Calculated properties

ωB97X-D3(BJ) gives the metathesis reaction VCl4 + SiH2I2 → VCl3I + SiH2ClI in the gas phase a length of the new vanadium–iodine bond in the first reaction product of 2.46 Å, a Mayer bond order of the new V-I bond in the first product of 1.32, a charge on V in the first product from Hirshfeld population analysis of 0.28 e, a distance between the newly bonded Si and Cl atoms in the second product of 2.04 Å, a Mayer bond index for the Si-Cl bond formed in the second product of 1.18 and a net charge on Si in the second product from Hirshfeld population analysis of 0.30 e.